the gas-phase reaction SiH3(NMe2) → SiH2 + HNMe2 / ωB97M(2)//PBE0-D3(BJ) (remark: not checked against measurements) / activation enthalpy at 298 K (one step): 279.3 kJ/mol
reaction RhCp(CO)2* → Rh(CO)2* + (Cp)* on Rh(111) precovered with 3.8 NH per nm², 1.57 nm² cell / harmonic transition-state theory on r²SCAN+rVV10//rev-vdW-DF2 (remark: the same calculation in rev-vdW-DF2 missed its lab check on clean surfaces' barriers; DFT didn't follow the whole path; the slab's lower magnetic state isn't used; may be too fast, as any rise to the separated fragments isn't counted) / log10 of the forward rate constant in s⁻¹ (200 °C): 9.2 / log10 of the forward rate constant in s⁻¹ (300 °C): 9.8 / log10 of the forward rate constant in s⁻¹ (400 °C): 10.2 / log10 of the reaction probability per collision from the gas (300 °C, if the layer doesn't block it): 0.0